* polar Pca2₁ phase of HfO2 with 6.25 cat.% Sc and compensating vacancies on 1.56% of O sites, (001)-oriented film at +2% epitaxial strain, biaxial, one Hf30Sc2O63 special quasirandom structure, uniform switching in which polar layers become spacers and vice versa: r2SCAN+rVV10 (remark: not checked against measurements) ΔE(reversed − initial), same dopant site occupancy 6.0 meV per formula unit, ½ΔP on switching, c-axis component 43.1 μC cm⁻²
* polar Pca2₁ phase of ZrO2 with 12.5 cat.% Ce, biaxially strained (+2%) (001) film, single Zr28Ce4O64 SQS, coherent polarization reversal through the tetragonal structure: r2SCAN+rVV10 (remark: not checked against measurements) ΔE(reversed − initial), same dopant site occupancy 2.3 meV per formula unit, ½ΔP on switching, c-axis component 40.3 μC cm⁻²
* o-Hf0.5Zr0.5O2 (Pca2₁, polar) with 1.56% of O sites vacant and uncompensated, (111)-oriented film at +2% epitaxial strain, biaxial, one Hf16Zr16O63 special quasirandom structure, uniform switching in which polar layers become spacers and vice versa: GGA-PBEsol (remark: not checked against measurements) ΔE(reversed − initial), same dopant site occupancy 3.3 meV per formula unit, ½ΔP on switching, c-axis component 49.7 μC cm⁻²
* polar orthorhombic (Pca21) HfO2 with Sc on 12.5% of the cation sites and Mo on 6.25% of the cation sites, stress-free, one quasi-random Hf26Sc4Mo2O64 cell, uniform polarization reversal with the polar and spacer layers swapping roles: GGA-PBEsol (remark: not checked against measurements) ΔE(reversed − initial), same dopant site occupancy 1.4 meV per formula unit, ½ΔP on switching, c-axis component 49.6 μC cm⁻²
* polar Pca2₁ phase of Hf0.75Zr0.25O2 with 3.12 cat.% Ti, no applied stress, Hf23Zr8TiO64 quasirandom supercell (one configuration), homogeneous reversal via polar-spacer layer interchange: r²SCAN (remark: not checked against measurements) ΔE(reversed − initial), same dopant site occupancy -0.7 meV per formula unit, ½ΔP on switching, c-axis component 51.6 μC cm⁻²
* polar orthorhombic (Pca21) Hf0.5Zr0.5O2 with Ca on 6.25% of the cation sites and Ta on 12.5% of the cation sites, no applied stress, Hf13Zr13Ta4Ca2O64 quasirandom supercell (one configuration), homogeneous reversal via polar-spacer layer interchange: GGA-PBEsol (remark: not checked against measurements) ΔE(reversed − initial), same dopant site occupancy 4.0 meV per formula unit, ½ΔP on switching, c-axis component 53.7 μC cm⁻²
* polar orthorhombic (Pca21) ZrO2 with Sr on 6.25% of the cation sites and W on 6.25% of the cation sites, stress-free, one quasi-random Zr28Sr2W2O64 cell, uniform polarization reversal through the tetragonal structure: r²SCAN (remark: not checked against measurements) ΔE(reversed − initial), same dopant site occupancy -13.6 meV per formula unit, ½ΔP on switching, c-axis component 44.4 μC cm⁻²
* HfO2 in the polar orthorhombic Pca2_1 structure with N substituted on 1.56% and H on 1.56% of the anion sites, polar–spacer layer exchange pathway, uniform ferroelectric switching in a Hf32O62NH supercell at zero stress: r²SCAN (remark: not checked against measurements) ΔE(reversed − initial), same dopant site occupancy 17.6 meV per formula unit, ½ΔP on switching, c-axis component 51.8 μC cm⁻²
* polar Pca2₁ phase of HfO2 with 6.25 cat.% La and compensating vacancies on 1.56% of O sites, (111)-oriented film at 0% epitaxial strain, biaxial, one Hf30La2O63 special quasirandom structure, uniform switching in which polar layers become spacers and vice versa: r2SCAN+rVV10 (remark: not checked against measurements) ΔE(reversed − initial), same dopant site occupancy 30.6 meV per formula unit, ½ΔP on switching, c-axis component 47.2 μC cm⁻², spontaneous polarization Ps perpendicular to the film plane 27.5 μC cm⁻²
* polar Pca2₁ phase of Hf0.5Zr0.5O2 with 3.12 cat.% Zn and compensating vacancies on 1.56% of O sites, biaxially strained (+2%) (001) film, single Zr16Hf15ZnO63 SQS, coherent polarization reversal through the tetragonal structure: LDA (remark: not checked against measurements; the tetragonal structure is no minimum here, so the path may pass by others) ΔE(reversed − initial), same dopant site occupancy 8.4 meV per formula unit, ½ΔP on switching, c-axis component 46.2 μC cm⁻²
* polar orthorhombic (Pca21) ZrO2 with Ta on 6.25% of the cation sites and N on 3.12% of the anion sites, stress-free, one quasi-random Zr30Ta2O62N2 cell, uniform polarization reversal with the polar and spacer layers swapping roles: r2SCAN+rVV10 (remark: not checked against measurements) ΔE(reversed − initial), same dopant site occupancy 10.7 meV per formula unit, ½ΔP on switching, c-axis component 54.1 μC cm⁻²
* polar Pca2₁ phase of Hf0.5Zr0.5O2 with 6.25 cat.% Sn, (111)-oriented film at 0% epitaxial strain, biaxial, one Hf15Zr15Sn2O64 special quasirandom structure, uniform switching in which polar layers become spacers and vice versa: LDA (remark: not checked against measurements) ΔE(reversed − initial), same dopant site occupancy 0.1 meV per formula unit, ½ΔP on switching, c-axis component 55.4 μC cm⁻²
* polar orthorhombic (Pca21) HfO2 with Sr on 6.25% of the cation sites and W on 6.25% of the cation sites, no applied stress, Hf28Sr2W2O64 quasirandom supercell (one configuration), homogeneous reversal via polar-spacer layer interchange: GGA-PBEsol (remark: not checked against measurements) ΔE(reversed − initial), same dopant site occupancy -6.3 meV per formula unit, ½ΔP on switching, c-axis component 52.9 μC cm⁻²
* Ca-substituted polar orthorhombic HfO2 with Ca on 3.12% of cation sites, having compensating vacancies on 1.56% and uncompensated vacancies on 3.12% of its O sites, zero stress, single Hf31CaO61 SQS, homogeneous polarization switching via the tetragonal phase: LDA (remark: not checked against measurements) ΔE(reversed − initial), same dopant site occupancy 27.3 meV per formula unit, ½ΔP on switching, c-axis component 51.8 μC cm⁻²